α-cristobalite SiO2(101) with 4.9 single silanols per nm², band of the O-H stretch of hydrogen-bonded OH bonded to Si (the highest in wavenumber of 3 such; one mode per cell) at the reacting site after the step O-SiMe3* + Sn(NMe2)4 → O-Sn(NMe2)3* + SiMe3(NMe2) (earlier: SiMe3(NMe2) binds at O-H and loses NMe2 as HNMe2), 1.6 nm² cell / DFT (PBEsol) (remark: not checked against measurements; the product may have lower forms; rough, from few k-points) / in-plane IR intensity per cell (x + y) 930 km/mol